DFT results

r²SCAN gives a Zn atom (bonded to 4 O; 3.44 Å from the defect) at interstitial H (charge -1; as H on metal; nearest metals Ga at 1.7 Å, Zn at 1.8 Å, Ga at 2.2 Å, Zn at 3.0 Å and Ga at 3.1 Å) in amorphous oxide of Ga and Zn in the atomic ratio 2:1 (remark: not checked against measurements; a learned potential made the glass; usually not the lowest form at this charge; without the cell's charged background, about 0.2 eV higher per unit of positive charge; with the core hole its sign may differ) a Zn 1s binding energy shift in the initial-state approximation, relative to the Zn mean in the pristine film of -0.39 eV and a Zn 1s binding energy shift without final-state effects, relative to the same atom in the absence of the defect of -0.20 eV.
optB88-vdW//rev-vdW-DF2 predicts that the reaction Ru(CH3)Cp(CO)2* → Ru(CH2)Cp(CO)2* + H* on Ru(0001) precovered with 6.3 CH3 per nm² (1.59 nm² cell) (remark: the same calculation in rev-vdW-DF2 missed its lab check on clean surfaces' barriers; the barrier may be too high, as the path starts above the reactants' lowest state; the layer rearranges into a higher form than its reference, and a lower one may exist; the search may have missed a lower arrangement of the layer; any barrier to entering the layer is left out) has an apparent activation energy relative to the gas-phase reactant of -0.71 eV.
r²SCAN predicts that Re on Al's site in alpha-Al2O3 (space group R-3c) (charge +4, atom: Al with 6 O at 1.76 to 2.20 Å, 2.9 Å from the defect) has a ground-state Bader charge of Al of 2.50 e and a change in Al Bader charge relative to the perfect crystal of -0.01 e.
HSE06 at r2SCAN's lattice gives an Y–C defect pair (Y_Zr–C_O) in monoclinic zirconium(IV) oxide (charge +2, at a 3-fold site of O, C1 symmetry, local vibrational mode: the 2nd highest of 2, mainly a stretch of O-C) (remark: its lab check passed, but had no case like this) a harmonic vibrational wavenumber of 978 cm⁻¹.